[r²SCAN+rVV10] clean Ru(0001), reaction HfCp(NMe2)3 → C11H22HfN3* + H* (by C-H scission; HfCp(NMe2)3 = (cyclopentadienyl)tris(dimethylamido)hafnium) at a full inhibitor layer of (dimethylamino)trimethylsilane (bound by SiMe3(NMe2) → SiC5H14N* + ½ H2; 1.9 per nm²), 1.57 nm² surface unit cell (remark: not checked against measurements; the inhibitors move aside, over an unknown barrier): energy change of reaction from isolated reactants to adsorbed products = -0.84 eV
[r²SCAN+rVV10//rev-vdW-DF2] the reaction BHF* → BH* + F* on Mo(110) (remark: not checked against measurements): ΔE of reaction with adsorbates at infinite separation = -0.01 eV